HSE06 + spin-orbit coupling run on monoclinic LaTaO4 (space group P21/c), holes finished: Seebeck coefficient at 300 K and a carrier concentration of 1e+18 cm⁻³ = 694 μV K⁻¹, Seebeck coefficient at 300 K and a carrier concentration of 1e+19 cm⁻³ = 496 μV K⁻¹, Seebeck coefficient at 300 K and a carrier concentration of 1e+20 cm⁻³ = 306 μV K⁻¹, Seebeck coefficient at 300 K and a carrier concentration of 1e+21 cm⁻³ = 151 μV K⁻¹
HSE06 + spin-orbit coupling run on two-layer pseudowollastonite (CaSiO₃), electrons as charge carriers finished: Seebeck coefficient at 300 K and a carrier concentration of 1e+18 cm⁻³ = -397 μV K⁻¹, Seebeck coefficient at 300 K and a carrier concentration of 1e+19 cm⁻³ = -207 μV K⁻¹, Seebeck coefficient at 300 K and a carrier concentration of 1e+20 cm⁻³ = -65 μV K⁻¹
HSE06 + spin-orbit coupling run on Sr₂Ta₂O₇ (space group Cmcm), electrons as charge carriers finished: Seebeck coefficient at 300 K and a carrier concentration of 1e+18 cm⁻³ = -502 μV K⁻¹, Seebeck coefficient at 300 K and a carrier concentration of 1e+19 cm⁻³ = -306 μV K⁻¹, Seebeck coefficient at 300 K and a carrier concentration of 1e+20 cm⁻³ = -130 μV K⁻¹, Seebeck coefficient at 300 K and a carrier concentration of 1e+21 cm⁻³ = -34 μV K⁻¹
HSE06 + spin-orbit coupling run on BaGe2As2 (space group P42mc), electrons finished: Seebeck coefficient at 300 K and a carrier concentration of 1e+18 cm⁻³ = -462 μV K⁻¹, Seebeck coefficient at 300 K and a carrier concentration of 1e+19 cm⁻³ = -269 μV K⁻¹, Seebeck coefficient at 300 K and a carrier concentration of 1e+20 cm⁻³ = -112 μV K⁻¹, Seebeck coefficient at 300 K and a carrier concentration of 1e+21 cm⁻³ = -24 μV K⁻¹
r²SCAN + spin-orbit coupling run on Tc₂P₃ (space group C2/m), holes (remark: The undoped crystal's own electrons and holes change the coefficient by 10 μV/K or more up to 10²¹ per cm³ at 300 K, up to 10²¹ at 600 K and up to 10²¹ at 900 K, and the second set's often at heavier doping and lower temperature too. Those values hang on the overlap, and on giving electrons and holes the same relaxation time. r2SCAN can close a real gap. HSE06 gives these bands no gap) finished: Seebeck coefficient at 300 K and a carrier concentration of 1e+18 cm⁻³ = 7 μV K⁻¹, Seebeck coefficient at 300 K and a carrier concentration of 1e+19 cm⁻³ = 7 μV K⁻¹, Seebeck coefficient at 300 K and a carrier concentration of 1e+20 cm⁻³ = 8 μV K⁻¹, Seebeck coefficient at 300 K and a carrier concentration of 1e+21 cm⁻³ = 8 μV K⁻¹
r²SCAN + spin-orbit coupling run on α-SnSe (space group Pnma), holes (remark: The undoped crystal's own electrons and holes change the coefficient by 10 μV/K or more up to 10¹⁸ per cm³ at 900 K, and the second set's often at heavier doping and lower temperature too. Those values hang on the gap, and on giving electrons and holes the same relaxation time. r2SCAN usually makes a gap too narrow. HSE06 gives these bands a gap of 1.01 eV) finished: Seebeck coefficient at 300 K and a carrier concentration of 1e+18 cm⁻³ = 487 μV K⁻¹, Seebeck coefficient at 300 K and a carrier concentration of 1e+19 cm⁻³ = 293 μV K⁻¹, Seebeck coefficient at 300 K and a carrier concentration of 1e+20 cm⁻³ = 131 μV K⁻¹, Seebeck coefficient at 300 K and a carrier concentration of 1e+21 cm⁻³ = 28 μV K⁻¹
HSE06 + spin-orbit coupling run on BaTiO₃ (space group C222₁), electrons as charge carriers finished: Seebeck coefficient at 300 K and a carrier concentration of 1e+18 cm⁻³ = -463 μV K⁻¹, Seebeck coefficient at 300 K and a carrier concentration of 1e+19 cm⁻³ = -269 μV K⁻¹, Seebeck coefficient at 300 K and a carrier concentration of 1e+20 cm⁻³ = -103 μV K⁻¹, Seebeck coefficient at 300 K and a carrier concentration of 1e+21 cm⁻³ = -41 μV K⁻¹
HSE06 + spin-orbit coupling run on SrGa2B2O7 (space group Cmcm), electrons finished: Seebeck coefficient at 300 K and a carrier concentration of 1e+18 cm⁻³ = -384 μV K⁻¹, Seebeck coefficient at 300 K and a carrier concentration of 1e+19 cm⁻³ = -195 μV K⁻¹, Seebeck coefficient at 300 K and a carrier concentration of 1e+20 cm⁻³ = -60 μV K⁻¹
HSE06 + spin-orbit coupling run on SiP₂O₇ (space group P2₁/c), electrons as charge carriers finished: Seebeck coefficient at 300 K and a carrier concentration of 1e+18 cm⁻³ = -402 μV K⁻¹, Seebeck coefficient at 300 K and a carrier concentration of 1e+19 cm⁻³ = -212 μV K⁻¹, Seebeck coefficient at 300 K and a carrier concentration of 1e+20 cm⁻³ = -68 μV K⁻¹
HSE06 + spin-orbit coupling run on SrBr₂·H₂O (space group Pnma), holes finished: Seebeck coefficient at 300 K and a carrier concentration of 1e+18 cm⁻³ = 542 μV K⁻¹, Seebeck coefficient at 300 K and a carrier concentration of 1e+19 cm⁻³ = 346 μV K⁻¹, Seebeck coefficient at 300 K and a carrier concentration of 1e+20 cm⁻³ = 167 μV K⁻¹, Seebeck coefficient at 300 K and a carrier concentration of 1e+21 cm⁻³ = 55 μV K⁻¹
r²SCAN + spin-orbit coupling run on sulvanite-type Cu₃TaS₄, holes finished: Seebeck coefficient at 300 K and a carrier concentration of 1e+18 cm⁻³ = 568 μV K⁻¹, Seebeck coefficient at 300 K and a carrier concentration of 1e+19 cm⁻³ = 374 μV K⁻¹, Seebeck coefficient at 300 K and a carrier concentration of 1e+20 cm⁻³ = 206 μV K⁻¹, Seebeck coefficient at 300 K and a carrier concentration of 1e+21 cm⁻³ = 79 μV K⁻¹
HSE06 + spin-orbit coupling run on InP₅ (space group Pmc2₁), holes finished: Seebeck coefficient at 300 K and a carrier concentration of 1e+18 cm⁻³ = 518 μV K⁻¹, Seebeck coefficient at 300 K and a carrier concentration of 1e+19 cm⁻³ = 322 μV K⁻¹, Seebeck coefficient at 300 K and a carrier concentration of 1e+20 cm⁻³ = 138 μV K⁻¹, Seebeck coefficient at 300 K and a carrier concentration of 1e+21 cm⁻³ = 62 μV K⁻¹
r²SCAN + spin-orbit coupling run on celestine (SrSO₄) (space group Pnma), holes finished: Seebeck coefficient at 300 K and a carrier concentration of 1e+18 cm⁻³ = 722 μV K⁻¹, Seebeck coefficient at 300 K and a carrier concentration of 1e+19 cm⁻³ = 524 μV K⁻¹, Seebeck coefficient at 300 K and a carrier concentration of 1e+20 cm⁻³ = 327 μV K⁻¹, Seebeck coefficient at 300 K and a carrier concentration of 1e+21 cm⁻³ = 141 μV K⁻¹
HSE06 + spin-orbit coupling run on LiGaO2 (space group Pna21), electrons finished: Seebeck coefficient at 300 K and a carrier concentration of 1e+18 cm⁻³ = -381 μV K⁻¹, Seebeck coefficient at 300 K and a carrier concentration of 1e+19 cm⁻³ = -193 μV K⁻¹, Seebeck coefficient at 300 K and a carrier concentration of 1e+20 cm⁻³ = -58 μV K⁻¹
HSE06 + spin-orbit coupling run on LaAg₃S₃ (space group R3̄), electrons as charge carriers finished: Seebeck coefficient at 300 K and a carrier concentration of 1e+18 cm⁻³ = -328 μV K⁻¹, Seebeck coefficient at 300 K and a carrier concentration of 1e+19 cm⁻³ = -148 μV K⁻¹, Seebeck coefficient at 300 K and a carrier concentration of 1e+20 cm⁻³ = -41 μV K⁻¹
r²SCAN + spin-orbit coupling run on Ag₂ZnSiO₄ (space group Pc), holes (remark: The undoped crystal's own electrons and holes change the coefficient by 10 μV/K or more up to 10¹⁹ per cm³ at 900 K, and the second set's often at heavier doping and lower temperature too. Those values, of which some even have their sign reversed, hang on the gap, and on giving electrons and holes the same relaxation time. r2SCAN usually makes a gap too narrow. HSE06 gives these bands a gap of 2.18 eV; The holes are so heavy that they may hop rather than move in bands, which the calculation assumes) finished: Seebeck coefficient at 300 K and a carrier concentration of 1e+18 cm⁻³ = 759 μV K⁻¹, Seebeck coefficient at 300 K and a carrier concentration of 1e+19 cm⁻³ = 561 μV K⁻¹, Seebeck coefficient at 300 K and a carrier concentration of 1e+20 cm⁻³ = 364 μV K⁻¹, Seebeck coefficient at 300 K and a carrier concentration of 1e+21 cm⁻³ = 176 μV K⁻¹